DFT results

clean (100)-oriented TiN surface, tricarbonyl(trimethylenemethane)ruthenium adsorbed on a full inhibitor layer of p-toluidine (bound by toluidine → C7H8N* + ½ H2; 5.6 per nm²), less one molecule per cell,, 1.78 nm² supercell by transition-state theory on optB88-vdW//r²SCAN+rVV10 (remark: not checked against measurements; its electronic state is in doubt; with estimated vibrations) → log10 of the rate constant of molecular desorption in s⁻¹ (150 °C) 11.5, log10 of the rate constant of molecular desorption in s⁻¹ (250 °C) 12.6
bare Mo(110), reaction C6H17N2Si* → CH2* + C5H15N2Si* at a full inhibitor layer of bis(dimethylamino)dimethylsilane (bound by SiMe2(NMe2)2 → SiC6H17N2* + ½ H2; 2.0 per nm²), 1.54 nm² cell by RPBE//r²SCAN+rVV10 (remark: r2SCAN+rVV10 missed its lab check on layers' densities and losses) → activation barrier 0.25 eV
bare cubic TaN(100), distorted, pentakis(dimethylamido)tantalum adsorbed on a full inhibitor layer of acetic acid (bound by AcOH → C2H3O2* + ½ H2; 5.2 per nm²), 1.54 nm² cell, gas at 10 Pa by transition-state theory on optB88-vdW//r²SCAN+rVV10 (remark: not checked against measurements; its electronic state is in doubt; the ideal slab's distortion is peculiar to this cell; with estimated vibrations) → log10 of the equilibrium fractional coverage by the intact molecule, ignoring reactions (250 °C) -9.3
OH-terminated amorphous SiO2 (4.1 OH nm⁻²), reaction O-[C10H23Si]* + MoO2Cl2 → O-MoOCl2(O[C10H23Si])* at a full inhibitor layer of (dimethylamino)dimethyl(octyl)silane (bound by SiMe2(nOct)(NMe2) + H* → SiC10H23* + C2H7N; 2.8 per nm²), 1.45 nm² supercell by r²SCAN+rVV10 (remark: not checked against measurements; an unconfirmed saddle; one patch of a glass that a learned potential made; the slab has a lower form) → transition-state energy (relative to the separated reactants) 1.34 eV, activation barrier (from the adsorbed state) 2.01 eV
a-Si3N4 slab terminated by NH2 (4.3 nm⁻²) and NH (4.3 nm⁻²), reaction N-H* + Ir(acac)3 → N-Ir(acac)2* + Hacac (Ir(acac)3 = tris(acetylacetonato)iridium), 2.33 nm² surface unit cell, gas-phase pressure of 10 Pa by transition-state theory on ωB97M-V//r²SCAN+rVV10 (remark: r2SCAN+rVV10 missed its lab check on sticking probabilities; its edge-sharing tetrahedra may be unusually reactive; one patch of a glass that a learned potential made; the slab has a lower form) → log10 of the net rate per site in s⁻¹, ignoring competing reactions (150 °C) -10.9, log10 of the net rate per site in s⁻¹, ignoring competing reactions (250 °C) -9.5, log10 of the net rate per site in s⁻¹, ignoring competing reactions (350 °C) -8.5, log10 of the net rate per site in s⁻¹, ignoring competing reactions (450 °C) -7.7
H-passivated Si(110) with a single H bonded to every outermost Si atom, reaction Si-H* + Hf(NEtMe)4 → Si-NEtMe* + HfH(NEtMe)3 (Hf(NEtMe)4 = tetrakis(ethylmethylamido)hafnium), 1.25 nm² surface unit cell, gas-phase pressure of 10 Pa by transition-state theory on ωB97M-V//r²SCAN+rVV10 (remark: r2SCAN+rVV10 missed its lab check on sticking probabilities; crowded by its periodic images; from a constrained structure, not a true saddle; with estimated vibrations) → log10 of the net rate per site in s⁻¹, ignoring competing reactions (150 °C) -9.2, log10 of the net rate per site in s⁻¹, ignoring competing reactions (250 °C) -8.0, log10 of the net rate per site in s⁻¹, ignoring competing reactions (350 °C) -7.2, log10 of the net rate per site in s⁻¹, ignoring competing reactions (450 °C) -6.5
model native oxide of Mo: a-MoO3, 4.1 OH nm⁻², bis(ethylcyclopentadienyl)ruthenium adsorbed on a full inhibitor layer of aniline (bound by aniline + OH* → C6H6N* + H2O; 2.7 per nm²), less one molecule per cell,, 1.46 nm² surface unit cell, gas-phase pressure of 10 Pa by transition-state theory on rev-vdW-DF2//r²SCAN+rVV10 (remark: not checked against measurements; one patch of a glass that a learned potential made; with estimated vibrations) → log10 of the equilibrium fractional coverage by the intact molecule, ignoring reactions (250 °C) -7.1
bare Cu(110), MoCl5 adsorbed on a full inhibitor layer of butanethiol (bound by BuSH → C4H9S* + ½ H2; 5.6 per nm²), less one molecule per cell,, 1.08 nm² cell by transition-state theory on rev-vdW-DF2//r²SCAN+rVV10 (remark: not checked against measurements; it binds more strongly between the inhibitors; the adsorbed precursor is ionized, so this holds only at about one per cell; with estimated vibrations) → Arrhenius activation energy of molecular desorption (400 °C) 1.06 eV, log10 of the rate constant of molecular desorption in s⁻¹ (250 °C) 6.6, log10 of the rate constant of molecular desorption in s⁻¹ (400 °C) 8.9, log10 of the rate constant of molecular desorption in s⁻¹ (550 °C) 10.3
clean W(110), reaction MoCl5 → MoCl5* (between the inhibitors) at a full inhibitor layer of 1-octanethiol (bound by OctSH → C8H17S* + ½ H2; 6.1 per nm²), less one molecule per cell,, 1.48 nm² surface unit cell, gas-phase pressure of 10 Pa by transition-state theory on optB88-vdW//r²SCAN+rVV10 (remark: not checked against measurements; from a constrained structure, not a true saddle; the adsorbed precursor is ionized, so this holds only at about one per cell; the inhibitors move aside, over an unknown barrier; the top may be a constrained point on the way into the layer; with estimated vibrations) → log10 of the net rate per site in s⁻¹, ignoring competing reactions (250 °C) 2.9, log10 of the net rate per site in s⁻¹, ignoring competing reactions (400 °C) 2.0, log10 of the net rate per site in s⁻¹, ignoring competing reactions (550 °C) 1.5
OH-terminated amorphous HfO2 (6.7 OH nm⁻²), reaction [C2H3O2]* + Hf(NO3)4 → NO3* + [C2H3O2]Hf(NO3)3* at a full inhibitor layer of acetic acid (bound by AcOH + OH* → C2H3O2* + H2O; 6.7 per nm²), less one molecule per cell,, 1.19 nm² surface unit cell, gas-phase pressure of 10 Pa by transition-state theory on ωB97M-V//r²SCAN+rVV10 (remark: not checked against measurements; from a constrained structure, not a true saddle; one patch of a glass that a learned potential made; the product can fall back, so it assumes a further step that takes 1 s; with estimated vibrations) → log10 of the net rate per site in s⁻¹, ignoring competing reactions (150 °C) -10.3, log10 of the net rate per site in s⁻¹, ignoring competing reactions (250 °C) -9.2, log10 of the net rate per site in s⁻¹, ignoring competing reactions (350 °C) -10.3
H-terminated Si0.5Ge0.5(100)-(2×1) (one H per dimer atom), reaction Si-H* + MoF6 → Si-F* + MoHF5, 1.22 nm² supercell by HSE06-D3(BJ)//r²SCAN+rVV10 (remark: not checked against measurements; one random arrangement of the alloy) → reaction energy (from the separated reactants to the adsorbed products) -0.37 eV, reaction energy (from the separated reactants to the separated products) 0.08 eV, desorption energy of the gaseous product 0.46 eV
wurtzite CoO(0001) with 5.7 bridging OH per nm² (a model of native cobalt oxide), reaction MoO2Cl2 → MoO2Cl* + Cl* at a full inhibitor layer of 3-hexyne (bound by hexyne + H* → C6H11*; 2.8 per nm²), less one molecule per cell,, 1.40 nm² surface unit cell, gas-phase pressure of 10 Pa by transition-state theory on rev-vdW-DF2//r²SCAN+rVV10 (remark: not checked against measurements; a lower path may exist; a surface atom is drawn up, over an unknown barrier; from a constrained structure, not a true saddle; the rate leaves out the wait in a deeper state, so may be far too fast; the reference layer relaxed to a lower form; the top may be a constrained point on the way into the layer; this method nearly closes the oxide's gap; with estimated vibrations) → log10 of the net rate per site in s⁻¹, ignoring competing reactions (250 °C) -4.6, log10 of the net rate per site in s⁻¹, ignoring competing reactions (400 °C) -1.3, log10 of the net rate per site in s⁻¹, ignoring competing reactions (550 °C) -2.7